* La4MnZn (C2/m): r²SCAN mean Bader charge (La) 0.62 e, mean Bader charge (Mn) -0.94 e, mean Bader charge (Zn) -1.56 e
* intermetallic Ca$_2$TiPt$_4$Ga$_3$ (P$\bar{4}$m2): r²SCAN mean Bader charge (Ca) 1.44 e, mean Bader charge (Ti) 1.45 e, mean Bader charge (Pt) -1.35 e, mean Bader charge (Ga) 0.36 e
* lanthanum indium arsenide La$_{10}$In$_3$As$_3$ (P$\bar{6}$2m): r²SCAN mean Bader charge (La) 1.09 e, mean Bader charge (In) -1.76 e, mean Bader charge (As) -1.78 e
* Ti6Fe5Ru (Immm): r²SCAN mean Bader charge (Ti) 1.33 e, mean Bader charge (Fe) -1.25 e, mean Bader charge (Ru) -1.74 e
* strontium palladium arsenide Sr$_2$Pd$_3$As$_3$ (Immm): r²SCAN mean Bader charge (Sr) 1.43 e, mean Bader charge (Pd) -0.41 e, mean Bader charge (As) -0.54 e
* intermetallic La$_2$Au$_3$Zn$_5$ (Ibam): r²SCAN mean Bader charge (La) 1.64 e, mean Bader charge (Au) -1.15 e, mean Bader charge (Zn) 0.03 e
* intermetallic YNi$_4$Sn (F$\bar{4}$3m): r²SCAN mean Bader charge (Y) 1.59 e, mean Bader charge (Ni) -0.42 e, mean Bader charge (Sn) 0.08 e
* LiCuCl4 (P21/c): r²SCAN+rVV10 mean Bader charge (Li) 0.91 e, mean Bader charge (Cu) 1.03 e, mean Bader charge (Cl) -0.48 e